First-principles data

CaMgAu2Zn (F222) / HSE06 / average volume per atom: 21.4 A^3/atom
Sr3Ca3CoCu2Al3 (Cm) / HSE03+SOC / electronic density of states near the Fermi level (within about 0.4 eV): 0.766 states/eV per atom
LiYPtSi (F-43m) / MACE-MPA-0 (machine-learned potential) / average volume per atom: 16.8 A^3/atom
Hf2SiGeO8 (C222) / r2SCAN+D3(BJ) (remark: doubtful: it includes the strain energy of another functional's geometry) / ΔHf: -2.93 eV/atom
ordered Hf0.5Ti0.5Se2 (P2/m) / vdW-DF2 / ΔHf: -1.22 eV/atom
BaTa2As2O11 (R-3m), +1.2% biaxial strain in the (11-20) plane / CAM-B3LYP / calculated E_gap: 7.55 eV
GeSc2Te4 (R-3m), biaxial ε∥ = +1%, (0001) plane / r2SCAN+rVV10 (remark: without LO-TO splitting) / maximum zone-center phonon frequency (no LO-TO splitting): 244 1/cm
Ga2SeI4 (I4/mmm) / LDA / average volume per atom: 32.6 A^3/atom
Ba2Ag3Ga (Pmm2) / BEEF-vdW / ΔHf: -0.35 eV/atom
CsKTe (F-43m) / MACE-MPA-0+D3(BJ) (machine-learned potential) / polycrystalline shear modulus in the Voigt-Reuss-Hill approximation: 3.41 GPa / Hill Young's modulus EH: 9.45 GPa / second-order elastic constant C11: 21.45 GPa / second-order elastic constant C12: 10.27 GPa / second-order elastic constant C44: 2.42 GPa / ν_VRH: 0.388
LaLu3Se4F4 (Imm2), constrained to the LaLu3S4F4 lattice / PBEsol / minimum optical phonon frequency ω_min at the Γ point (imaginary modes negative): 79.97 1/cm / direction-averaged optical dielectric constant: 7.065 / direction-averaged n(0): 2.658
D022-MgAl3 / r2SCAN / mass per unit volume: 2.523 g/cc / average nearest-neighbour interatomic distance: 2.893 Å / lattice parameter along the a axis: 4.092 Å / cell parameter along the c axis: 8.275 Å / average nearest-neighbor distance at the 12-coordinate Mg site: 2.904 Å